Simulation summary

formula	symmetry	theory	result
Mn$_{2}$CoRu$_{3}$Sn$_{2}$	Fmmm	r2SCAN meta-GGA	crystallographic density D$_{x}$ 9.975 g/cm³; nearest-neighbor distance averaged over all atoms 2.675 Å; length of lattice vector a 6.287 Å; b-axis lattice constant 8.657 Å; c-axis lattice parameter 8.679 Å; avg. distance from Co to its 14 NNs 2.854 Å
ordered BeCdSe$_{1.5}$S$_{0.5}$	Cm	r2SCAN meta-GGA	crystallographic density D$_{x}$ 4.943 g/cm³; nearest-neighbor distance averaged over all atoms 2.304 Å; length of lattice vector a 13.00 Å; b-axis lattice constant 3.843 Å; c-axis lattice parameter 6.967 Å; conventional unit cell angle β 98.89 °
ordered MoS$_{0.5}$Se$_{1.25}$Te$_{0.25}$	P3m1	r²SCAN+rVV10	crystallographic density D$_{x}$ 6.556 g/cm³; nearest-neighbor distance averaged over all atoms 2.517 Å; length of lattice vector a 3.309 Å; c-axis lattice parameter 25.93 Å; average distance from the Mo site to its 6 nearest neighbors 2.539 Å
CaHg2Zn2S5	R3m	r2SCAN meta-GGA	crystallographic density D$_{x}$ 5.039 g/cm³; nearest-neighbor distance averaged over all atoms 2.438 Å; length of lattice vector a 4.051 Å; c-axis lattice parameter 50.94 Å; average distance from the Ca site to its 4 nearest neighbors 2.645 Å